{"compound": "Ag2 Pd1 Pt1", "space_group": "R3̄m", "method": "r²SCAN+rVV10", "net moment [μB per atom]": 0.00}
{"compound": "Al3 Ni2 Y1", "space_group": "P6/mmm", "method": "r2SCAN", "net moment [μB per atom]": 0.00}
{"compound": "Fe1 Ni1 Rh3 Sn1", "space_group": "I4/mmm", "method": "r2SCAN", "net moment [μB per atom]": 0.96}
{"compound": "Br6 Cr1 Mo1", "space_group": "Fdd2", "method": "r²SCAN+rVV10", "net moment [μB per atom]": 0.00}
{"compound": "NaOCN", "space_group": "R3m", "method": "PBE", "net moment [μB per atom]": 0.00}
{"compound": "Cs1 Ta1 Te3", "space_group": "Cmc2₁", "method": "r2SCAN", "net moment [μB per atom]": 0.00}
{"compound": "Ir1 Na1 P2 Pt1", "space_group": "P3₁21", "method": "PBE", "net moment [μB per atom]": 0.00}
{"compound": "Co3 Ge2 Mn1", "space_group": "Immm", "method": "r2SCAN", "net moment [μB per atom]": 1.03}